Calculated properties

- Si(100)-2×1 surface saturated with H–Si–Si–OH dimers, all oriented the same way within a row, N atom (in C6H18N3Sn; bonded to 2 C and Sn; one of 3 alike) of the adsorbed product of the step O-H* + Sn(NMe2)4 → O-Sn(NMe2)3* + HNMe2, surface coverage 0.85 nm⁻²: r²SCAN ΔSCF on r²SCAN+rVV10 geometries (remark: not checked against measurements; the surface is metastable, as it has a lower form; the product may have lower forms) N 1s binding energy shift with respect to N bound to 2 C and one Sn in gas-phase TDMASn -0.14 eV, N 1s core-electron binding-energy shift excluding final-state relaxation, relative to N coordinated by 2 C and Sn in gas-phase Sn(NMe₂)₄ 0.92 eV, final-state (screening) part of the N 1s shift relative to N bonded to 2 C and Sn in gaseous Sn(NMe2)4 -1.06 eV
- (101)-oriented α-cristobalite SiO2 with a single-silanol surface concentration of 4.9 × 10¹⁴ cm⁻², N atom (in a molecule with no bond to the surface; bonded to 2 C and Hf; accepting an H bond from O; one of 4 alike) of intact adsorbed Hf(NEt2)4, surface coverage 0.61 nm⁻²: HSE06 ΔSCF on r²SCAN+rVV10 geometries (remark: not checked against measurements; at best metastable, as a reacted form is lower) N 1s CLS referenced to N bonded to 2 C and Hf in free Hf(NEt2)4 molecule 0.26 eV
- bare (111)-oriented aluminum surface, N atom (bonded to 2 C and Sn; one of 2 alike) of intact adsorbed Sn(NMe2)4, surface coverage 0.91 nm⁻²: PBEsol ΔSCF on r²SCAN+rVV10 geometries (remark: not checked against measurements; partly dissociated, with a bond stretched by over 18%; at best metastable, as a reacted form is lower; a charge-transfer final state, so the main line may lie higher) N 1s BE shift vs. N bonded to 2 C and Sn in Sn(NMe2)4(g) (WF of adsorbate-free surface added) -1.62 eV
- Al0.25Ga0.75N grown pseudomorphically on GaN(0001), N atom (bonded to 4 Ga at 1.94 to 1.98 Å; 5.1 Å from the defect's centre; 1.6 Å into the GaN from the interface at the Ga face (0001) of GaN) at an N vacancy (charge +1; 3.5 Å into the Al0.25Ga0.75N from the interface at the Ga face (0001) of GaN) in a stack: r²SCAN ΔSCF on HSE06 geometries (remark: atoms' shifts narrowly missed their lab check; one small model of the interface; the alloy is an ordered stand-in) N 1s chemical shift relative to the same atom in the absence of the defect 0.34 eV
- bare (100)-oriented germanium surface with asymmetric dimers in a primitive (2×2) pattern, N atom (in C2H6N; bonded to 2 C, and to Ge of the surface) of the adsorbed product of the step SiH(NMe2)3 → SiH(NMe2)2* + NMe2*, surface coverage 0.78 nm⁻²: r²SCAN ΔSCF on r²SCAN+rVV10 geometries (remark: not checked against measurements; the product may have lower forms) N 1s core-level shift (CLS) referenced to N with 2 C and one Si as bonded neighbors in the free tris(dimethylamino)silane (3DMAS) molecule -1.28 eV, initial-state term of the nitrogen 1s core-level shift (CLS), taking nitrogen bonded to 2 C and Si in an isolated SiH[N(CH₃)₂]₃ molecule as zero 0.95 eV, ΔE_FS(N 1s) relative to N bonded to 2 C and Si in gaseous SiH(NMe2)3 -2.23 eV
- bare (0001)-oriented ruthenium surface, N atom (in C8H24N4Ta; bonded to 2 C and Ta) of the adsorbed product of the step Ta(NMe2)5 → Ta(NMe2)4* + NMe2*, surface coverage 0.99 nm⁻²: r²SCAN ΔSCF on r²SCAN+rVV10 geometries (remark: not checked against measurements; the product may have lower forms; the hole is probably overscreened in this small cell; a charge-transfer final state, so the main line may lie higher) core-level N 1s binding-energy shift (relative to N bonded to 2 C and Ta in gaseous Ta(NMe2)5, a mean over 5 such atoms, after adding the adsorbate-free surface's work function) 0.39 eV, final-state (screening) part of the N 1s shift (relative to N bonded to 2 C and Ta in gaseous Ta(NMe2)5, a mean over 5 such atoms, after adding the adsorbate-free surface's work function) -1.65 eV
- a-Al2O3 functionalized with OH at 7.2 groups/nm², N atom (bonded to 2 C and W; accepting an H bond from O) of intact adsorbed W(NtBu)2(NMe2)2, surface coverage 0.45 nm⁻²: PBEsol ΔSCF on r²SCAN+rVV10 geometries (remark: not checked against measurements; one small patch, and a learned potential made the glass; the surface is metastable, as it has a lower form; at best metastable, as a reacted form is lower) core-level N 1s binding-energy shift relative to N bonded to 2 C and W in gaseous W(NtBu)2(NMe2)2 -0.52 eV
- bare Pt(111), N atom (in C2H6N; bonded to 2 C, and to 2 Pt of the surface) of the adsorbed product of the step SiMe3* → SiMe2* + Me* (earlier: SiMe3(NMe2) dissociates at its bond to NMe2), coverage 0.94 per nm²: PBEsol ΔSCF on r²SCAN+rVV10 geometries (remark: not checked against measurements; the program warned about the relaxation's electronic state; the product may have lower forms) core-level N 1s binding-energy shift (relative to N bonded to 2 C and Si in gaseous SiMe3(NMe2), after adding the adsorbate-free surface's work function) 0.70 eV
- gaseous nitrogen trifluoride (NF3), N atom (bonded to 3 F), isolated molecule: CCSD(T) with a fixed core hole on r²SCAN+rVV10 geometries N 1s BE shift from N with 3 bonded H neighbors in NH3 vapor 8.87 eV
- β-Si3N4(0001) surface with 6.0 OH and 6.0 NH groups per nm², N atom (in C16H40N4Ta, which has no bond to the surface; bonded to H, 2 C and Ta; donating an H bond to O) of reacted Ta(NtBu)(NEt2)3 (turned into C16H40N4Ta (with H from the slab, with no bond to the surface)), surface coverage 0.67 nm⁻²: HSE06 ΔSCF on r²SCAN+rVV10 geometries (remark: not checked against measurements; the surface is metastable, as it has a lower form; other products may be lower) N 1s core-level shift relative to N bonded to 2 C and Ta in gas-phase Ta(NtBu)(NEt2)3 2.53 eV
- GaN(10-10), with one F on each top Ga and one H on each top N, N atom (in C8H25HfN4; bonded to H, 2 C and Hf; donating an H bond to N) of reacted Hf(NMe2)4 (turned into C8H25HfN4 (with H from the slab, on F)), surface coverage 1.01 nm⁻²: HSE06 ΔSCF on r²SCAN+rVV10 geometries (remark: not checked against measurements; other products may be lower) N 1s binding energy minus that of N bonded to 2 C and one Hf in Hf(NMe2)4 gas 2.52 eV
- GaN with SiO2 films on its polar faces, N atom (bonded to 4 Ga at 1.93 to 1.95 Å; 3.1 Å from the defect's centre; 1.4 Å into the GaN from the interface at the Ga face (0001) of GaN) at an N vacancy (charge +1; 3.9 Å into the GaN from the interface at the Ga face (0001) of GaN) in a stack: PBEsol ΔSCF on HSE06 geometries (remark: atoms' shifts narrowly missed their lab check; one small model of the interface) N 1s chemical shift relative to the same atom in the absence of the defect 0.36 eV, initial-state contribution to the N 1s core-level shift relative to the same atom without the defect 0.51 eV, final-state contribution to the N 1s core-level shift relative to the same atom without the defect -0.15 eV
- bare monoclinic HfO2(-111), N atom (in C8H24N4Ta; bonded to 2 C and Ta; N-C 1.46 Å, N-Ta 1.99 Å) of the adsorbed product of the step Ta(NMe2)5 → Ta(NMe2)4* + NMe2*, coverage 0.76 per nm²: r²SCAN ΔSCF on r²SCAN+rVV10 geometries (remark: not checked against measurements; the product may have lower forms) shift of the N 1s binding energy relative to N bonded to 2 C and Ta in gaseous Ta(NMe2)5, mean over 5 alike atoms 0.92 eV, ground-state (initial-state) contribution to the N 1s binding-energy shift relative to N bonded to 2 C and Ta in gaseous Ta(NMe2)5, averaged over 5 such atoms 1.93 eV, final-state component of the N 1s XPS shift relative to N with 2 C and Ta neighbors in gaseous pentakis(dimethylamido)tantalum, a mean over 5 such atoms -1.01 eV
- clean p(2×2)-reconstructed Si0.5Ge0.5(100) surface with asymmetric dimers, N atom (in C6H18N3Sn; bonded to 2 C and Sn; one of 2 alike) of reacted Sn(NMe2)4 (split into C6H18N3Sn (on Ge and Si) and C2H6N (on Si)), surface coverage 0.82 nm⁻²: HSE06 ΔSCF on r²SCAN+rVV10 geometries (remark: not checked against measurements; one random arrangement of the alloy; other products may be lower) N 1s binding energy shift with respect to N bound to 2 C and one Sn in gas-phase TDMASn -0.33 eV
- bare Ta(110), N atom (bonded to 5 Ta of the surface) of adsorbed atomic N, coverage 0.81 per nm²: RPBE ΔSCF on r²SCAN+rVV10 geometries (remark: not checked against measurements) XPS chemical shift of N 1s vs. N bonded to 3 H in NH3(g) (adsorbate-free surface work function added) -3.67 eV
- bare monoclinic ZrO2(-111), N atom (bonded to 2 C and Sn; one of 2 alike) of intact adsorbed Sn(NMe2)4, coverage 0.75 per nm²: HSE06 ΔSCF on r²SCAN+rVV10 geometries (remark: not checked against measurements) N 1s binding energy shift with respect to N bound to 2 C and one Sn in gas-phase TDMASn -1.10 eV
- clean (100) facet of the cubic polymorph of TaN (distorted structure), N atom (bonded to 2 C and Sn, and to Ta of the surface; one of 2 alike) of intact adsorbed Sn(NMe2)4, surface coverage 0.65 nm⁻²: PBEsol ΔSCF on r²SCAN+rVV10 geometries (remark: not checked against measurements; the thin slab distorts; the surface is metastable, as it has a lower form; the slab is probably too thin, so it may be 0.4 eV off; at best metastable, as a reacted form is lower) N 1s BE shift vs. N bonded to 2 C and Sn in Sn(NMe2)4(g) (WF of adsorbate-free surface added) -0.51 eV
- cubic GaAs, sulfur–nitrogen complex (S(As)–N(As)), charge +1, atom: N with 4 Ga at 2.03 to 2.10 Å, part of the defect: PBEsol ΔSCF on r²SCAN geometries (remark: such values missed their lab check; one k-point can split like atoms by about 0.3 eV) N 1s core-level binding energy shift relative to substitutional N on the As site in charge state 0 0.27 eV
- ordered Hf0.5Zr0.5O2 (space group Pc, no. 7), nitrogen–lanthanum complex (N(O)–La(Zr)), polar orthorhombic phase, Hf and Zr in alternate (001) planes, charge +2, on the O site with 2 Hf at 2.04 to 2.13 Å and 1 Zr at 2.17 Å, atom: N with 2 O at 1.47 to 1.48 Å, 2 Hf at 2.12 to 2.28 Å and 1 La at 3.20 Å, part of the defect: PBEsol ΔSCF on r²SCAN geometries (remark: such values missed their lab check) N 1s core-level binding energy shift relative to substitutional N on the O site in charge state -1 5.95 eV
- clean amorphous InGaZnO4, N atom (in C4H12HfN2; bonded to 2 C and Hf, and to Zn of the surface) of the adsorbed product of the step Hf(NMe2)3* → Hf(NMe2)2* + NMe2* (earlier: Hf(NMe2)4 dissociates at its bond to NMe2), surface coverage 0.86 nm⁻²: r²SCAN ΔSCF on r²SCAN+rVV10 geometries (remark: not checked against measurements; one small patch, and a learned potential made the glass; the product may have lower forms) N 1s binding energy minus that of N bonded to 2 C and one Hf in Hf(NMe2)4 gas 1.07 eV, initial-state component of the N 1s XPS chemical shift with respect to N bonded to 2 C and Hf in gaseous tetrakis(dimethylamido)hafnium 2.05 eV, screening contribution ΔE_scr to the N 1s XPS shift from N with 2 C and one Hf as nearest neighbours in Hf(NMe2)4 vapour -0.98 eV
- bare (110)-oriented molybdenum surface, N atom (in C8H24N4Ta; bonded to 2 C and Ta) of the adsorbed product of the step Ta(NMe2)5 → Ta(NMe2)4* + NMe2*, surface coverage 0.89 nm⁻²: RPBE ΔSCF on r²SCAN+rVV10 geometries (remark: not checked against measurements; the product may have lower forms; the hole is probably overscreened in this small cell; a charge-transfer final state, so the main line may lie higher) core-level N 1s binding-energy shift (relative to N bonded to 2 C and Ta in gaseous Ta(NMe2)5, a mean over 5 such atoms, after adding the adsorbate-free surface's work function) 0.20 eV
- bare MgO (100) substrate, N atom (in a molecule with no bond to the surface; bonded to H and 2 Si) of intact adsorbed SiMe3(NHSiMe3), surface coverage 0.71 nm⁻²: r²SCAN ΔSCF on r²SCAN+rVV10 geometries (remark: not checked against measurements) ΔE_B(N 1s) vs. gas-phase SiMe3(NHSiMe3) N bonded to H and 2 Si -0.41 eV, initial-state part of the N 1s shift (relative to N bonded to H and 2 Si in gaseous SiMe3(NHSiMe3)) 0.28 eV, final-state (screening) part of the N 1s shift (relative to N bonded to H and 2 Si in gaseous SiMe3(NHSiMe3)) -0.69 eV
- clean NiSi(010) (Pnma setting, b the shortest axis), N atom (in C8H24N4Ta; bonded to 2 C and Ta, and to Si of the surface) of reacted Ta(NMe2)5 (split into C8H24N4Ta (on Ni and Si) and C2H6N (on Ni and Si)), surface coverage 0.44 nm⁻²: PBEsol ΔSCF on r²SCAN+rVV10 geometries (remark: not checked against measurements; the thin slab distorts; the surface is metastable, as it has a lower form; other products may be lower) core-level N 1s binding-energy shift (relative to N bonded to 2 C and Ta in gaseous Ta(NMe2)5, a mean over 5 such atoms, after adding the adsorbate-free surface's work function) 1.52 eV
- GaN with Si3N4 films on its polar faces, N atom (bonded to 3 Ga at 1.81 to 1.88 Å; 3.0 Å from the defect's centre; 1.0 Å into the GaN from the interface at the N face (000-1) of GaN) at an N vacancy (charge +1; 3.3 Å into the GaN from the interface at the N face (000-1) of GaN) in a stack: PBEsol ΔSCF on HSE06 geometries (remark: atoms' shifts narrowly missed their lab check; one small model of the interface) N 1s XPS chemical shift relative to the average binding energy inside defect-free GaN -0.15 eV, N 1s binding energy shift due to initial-state effects, relative to the line averaged over the GaN interior before the defect is introduced -0.03 eV, N 1s final-state shift vs. the average peak position in the interior of the pristine GaN -0.12 eV